First-principles data

Formula; Space group; Case; Method; Remark; Result
Al5Ba(30-31) surface; P6/mmm, no. 191; -; r2SCAN+rVV10; -; work function 3.40 eV
InPd7Si2; I4/mmm, no. 139; compare: mixture; DFT (PBEsol); -; DFT energy gap at the PBEsol level 0.00 eV
Br2ClDy; C2/m, no. 12; -; hybrid DFT (HSE06); 4f levels left out; calculated energy gap 4.96 eV
CrCo; P4/mmm; -; DFT (r2SCAN); -; formation enthalpy 0.22 eV per atom